DFT results

crystal & space group & method & remark & ΔH$_{mix}$ relative to Cs$_{2}$SnBrCl$_{3}$I$_{2}$ (Fmm2) and Rb$_{2}$SnBrCl$_{3}$I$_{2}$ (Fmm2) [meV atom⁻¹] \\
\hline
CsRbSnBrCl$_{3}$I$_{2}$ & C2 & hybrid DFT (HSE06) & doubtful: the cell and its end members may not have kept one structure & -1.574 \\